First-principles data

DFT-PBEsol gives Ca4BiTeSBr in I-4m2, no. 119 an average volume per atom of 28.7 Å3/atom.
PET-OMAD-S (machine-learned potential) predicts that CGeSi4 in Imm2, no. 44 has an average volume per atom of 16.6 Å3/atom.